Simulation summary

Zn6Ga2Al (space group P-1)
functional: r²SCAN
orbital-resolved DOS at EF for Zn 3d (eV⁻¹ per Zn atom): 0.009
orbital-resolved DOS at EF for Ga 4s (eV⁻¹ per Ga atom): 0.089
orbital-resolved DOS at EF for Ga 4p (eV⁻¹ per Ga atom): 0.28
orbital-resolved DOS at EF for Al 3p (eV⁻¹ per Al atom): 0.28

orthorhombic NdAuAl (space group Pnma, #62)
functional: r²SCAN
orbital-resolved DOS at EF for Nd 5d (eV⁻¹ per Nd atom): 1.02
orbital-resolved DOS at EF for Au 5d (eV⁻¹ per Au atom): 0.12
orbital-resolved DOS at EF for Al 3p (eV⁻¹ per Al atom): 0.68

monoclinic V2CoGe (space group P21/m, #11)
functional: r²SCAN
orbital-resolved DOS at EF for V 3d (eV⁻¹ per V atom): 0.91
orbital-resolved DOS at EF for Co 3d (eV⁻¹ per Co atom): 0.66
orbital-resolved DOS at EF for Ge 4s (eV⁻¹ per Ge atom): 0.010
orbital-resolved DOS at EF for Ge 4p (eV⁻¹ per Ge atom): 0.083

cubic Mo3Fe3C (space group Fd-3m, #227)
functional: r²SCAN
orbital-resolved DOS at EF for Mo 4d (eV⁻¹ per Mo atom): 1.07
orbital-resolved DOS at EF for Fe 3d (eV⁻¹ per Fe atom): 0.58
orbital-resolved DOS at EF for C 2p (eV⁻¹ per C atom): 0.15

monoclinic La6PtSe5 (space group C2/m, #12)
functional: r²SCAN+rVV10
orbital-resolved DOS at EF for La 5d (eV⁻¹ per La atom): 0.63
orbital-resolved DOS at EF for La 4f (eV⁻¹ per La atom): 0.083
orbital-resolved DOS at EF for Pt 5d (eV⁻¹ per Pt atom): 0.059
orbital-resolved DOS at EF for Se 4p (eV⁻¹ per Se atom): 0.050

orthorhombic Sc11Rh4In9 (space group Cmmm, #65)
functional: r²SCAN
orbital-resolved DOS at EF for Sc 3d (eV⁻¹ per Sc atom): 0.61
orbital-resolved DOS at EF for Rh 4d (eV⁻¹ per Rh atom): 0.19
orbital-resolved DOS at EF for In 5s (eV⁻¹ per In atom): 0.018
orbital-resolved DOS at EF for In 5p (eV⁻¹ per In atom): 0.23

YAuIn3 (space group I4mm)
functional: r²SCAN
orbital-resolved DOS at EF for Y 4d (eV⁻¹ per Y atom): 0.49
orbital-resolved DOS at EF for Au 5d (eV⁻¹ per Au atom): 0.040
orbital-resolved DOS at EF for In 5s (eV⁻¹ per In atom): 0.033
orbital-resolved DOS at EF for In 5p (eV⁻¹ per In atom): 0.14

rhombohedral BaTi4Te8 (space group R-3m, #166)
functional: r²SCAN+rVV10
orbital-resolved DOS at EF for Ba 5d (eV⁻¹ per Ba atom): 0.069
orbital-resolved DOS at EF for Ti 3d (eV⁻¹ per Ti atom): 1.47
orbital-resolved DOS at EF for Te 5s (eV⁻¹ per Te atom): 0.006
orbital-resolved DOS at EF for Te 5p (eV⁻¹ per Te atom): 0.13

SrCaRu2Si4 (space group Pm)
functional: r²SCAN
orbital-resolved DOS at EF for Sr 4d (eV⁻¹ per Sr atom): 0.35
orbital-resolved DOS at EF for Ca 3d (eV⁻¹ per Ca atom): 0.30
orbital-resolved DOS at EF for Ru 4d (eV⁻¹ per Ru atom): 0.58
orbital-resolved DOS at EF for Si 3p (eV⁻¹ per Si atom): 0.22

LaNiIn2 (space group Cmcm)
functional: r²SCAN
orbital-resolved DOS at EF for La 5d (eV⁻¹ per La atom): 0.95
orbital-resolved DOS at EF for La 4f (eV⁻¹ per La atom): 0.064
orbital-resolved DOS at EF for Ni 3d (eV⁻¹ per Ni atom): 0.37
orbital-resolved DOS at EF for In 5s (eV⁻¹ per In atom): 0.047
orbital-resolved DOS at EF for In 5p (eV⁻¹ per In atom): 0.42

Rh4Zn3Si (space group R-3m)
functional: r²SCAN
orbital-resolved DOS at EF for Rh 4d (eV⁻¹ per Rh atom): 0.41
orbital-resolved DOS at EF for Zn 3d (eV⁻¹ per Zn atom): 0.013
orbital-resolved DOS at EF for Si 3p (eV⁻¹ per Si atom): 0.14

orthorhombic Pd4CuSb (space group Cmmm, #65)
functional: r²SCAN
orbital-resolved DOS at EF for Pd 4d (eV⁻¹ per Pd atom): 0.31
orbital-resolved DOS at EF for Cu 3d (eV⁻¹ per Cu atom): 0.15
orbital-resolved DOS at EF for Sb 5s (eV⁻¹ per Sb atom): 0.085
orbital-resolved DOS at EF for Sb 5p (eV⁻¹ per Sb atom): 0.47

Nd5Ni6In11 (space group Cmmm)
functional: r²SCAN
orbital-resolved DOS at EF for Nd 5d (eV⁻¹ per Nd atom): 0.44
orbital-resolved DOS at EF for Ni 3d (eV⁻¹ per Ni atom): 0.47
orbital-resolved DOS at EF for In 5s (eV⁻¹ per In atom): 0.032
orbital-resolved DOS at EF for In 5p (eV⁻¹ per In atom): 0.19

tetragonal CaIrAs (space group I41md, #109)
functional: r²SCAN
orbital-resolved DOS at EF for Ca 3d (eV⁻¹ per Ca atom): 0.21
orbital-resolved DOS at EF for Ir 5d (eV⁻¹ per Ir atom): 0.61
orbital-resolved DOS at EF for As 4s (eV⁻¹ per As atom): 0.021
orbital-resolved DOS at EF for As 4p (eV⁻¹ per As atom): 0.39

cubic TiPdSb (space group F-43m, #216)
functional: r²SCAN
orbital-resolved DOS at EF for Ti 3d (eV⁻¹ per Ti atom): 1.70
orbital-resolved DOS at EF for Pd 4d (eV⁻¹ per Pd atom): 0.28
orbital-resolved DOS at EF for Sb 5s (eV⁻¹ per Sb atom): 0.012
orbital-resolved DOS at EF for Sb 5p (eV⁻¹ per Sb atom): 0.16

monoclinic Ba4CaIr3O12 (space group C2/m, #12)
functional: r²SCAN
orbital-resolved DOS at EF for Ba 5d (eV⁻¹ per Ba atom): 0.087
orbital-resolved DOS at EF for Ca 3d (eV⁻¹ per Ca atom): 0.11
orbital-resolved DOS at EF for Ir 5d (eV⁻¹ per Ir atom): 1.27
orbital-resolved DOS at EF for O 2p (eV⁻¹ per O atom): 0.25

orthorhombic Mg3RhAu (space group Cmcm, #63)
functional: r²SCAN
orbital-resolved DOS at EF for Rh 4d (eV⁻¹ per Rh atom): 0.62
orbital-resolved DOS at EF for Au 5d (eV⁻¹ per Au atom): 0.070

Ba5In2Sn (space group I4/mcm)
functional: r²SCAN
orbital-resolved DOS at EF for Ba 5d (eV⁻¹ per Ba atom): 0.40
orbital-resolved DOS at EF for In 5s (eV⁻¹ per In atom): 0.020
orbital-resolved DOS at EF for In 5p (eV⁻¹ per In atom): 0.56
orbital-resolved DOS at EF for Sn 5s (eV⁻¹ per Sn atom): 0.007
orbital-resolved DOS at EF for Sn 5p (eV⁻¹ per Sn atom): 0.19

monoclinic SrInGe (space group C2/m, #12)
functional: r²SCAN
orbital-resolved DOS at EF for Sr 4d (eV⁻¹ per Sr atom): 0.17
orbital-resolved DOS at EF for In 5s (eV⁻¹ per In atom): 0.074
orbital-resolved DOS at EF for In 5p (eV⁻¹ per In atom): 0.11
orbital-resolved DOS at EF for Ge 4s (eV⁻¹ per Ge atom): 0.024
orbital-resolved DOS at EF for Ge 4p (eV⁻¹ per Ge atom): 0.14

VRuGe (space group P-3m1)
functional: r²SCAN
orbital-resolved DOS at EF for V 3d (eV⁻¹ per V atom): 0.99
orbital-resolved DOS at EF for Ru 4d (eV⁻¹ per Ru atom): 0.69
orbital-resolved DOS at EF for Ge 4s (eV⁻¹ per Ge atom): 0.026
orbital-resolved DOS at EF for Ge 4p (eV⁻¹ per Ge atom): 0.11

tetragonal ScMn4Ga8 (space group I4/mmm, #139)
functional: r²SCAN
orbital-resolved DOS at EF for Sc 3d (eV⁻¹ per Sc atom): 0.57
orbital-resolved DOS at EF for Mn 3d (eV⁻¹ per Mn atom): 0.88
orbital-resolved DOS at EF for Ga 4s (eV⁻¹ per Ga atom): 0.031
orbital-resolved DOS at EF for Ga 4p (eV⁻¹ per Ga atom): 0.17

monoclinic La3CuSn3 (space group C2/m, #12)
functional: r²SCAN
orbital-resolved DOS at EF for La 5d (eV⁻¹ per La atom): 0.70
orbital-resolved DOS at EF for La 4f (eV⁻¹ per La atom): 0.050
orbital-resolved DOS at EF for Cu 3d (eV⁻¹ per Cu atom): 0.071
orbital-resolved DOS at EF for Sn 5s (eV⁻¹ per Sn atom): 0.014
orbital-resolved DOS at EF for Sn 5p (eV⁻¹ per Sn atom): 0.22

monoclinic Ag6Au3In2 (space group C2/m, #12)
functional: r²SCAN
orbital-resolved DOS at EF for Ag 4d (eV⁻¹ per Ag atom): 0.047
orbital-resolved DOS at EF for Au 5d (eV⁻¹ per Au atom): 0.073
orbital-resolved DOS at EF for In 5s (eV⁻¹ per In atom): 0.11
orbital-resolved DOS at EF for In 5p (eV⁻¹ per In atom): 0.50

TiTaRh2 (space group P4/mmm)
functional: r²SCAN
orbital-resolved DOS at EF for Ti 3d (eV⁻¹ per Ti atom): 0.39
orbital-resolved DOS at EF for Ta 5d (eV⁻¹ per Ta atom): 0.50
orbital-resolved DOS at EF for Rh 4d (eV⁻¹ per Rh atom): 0.28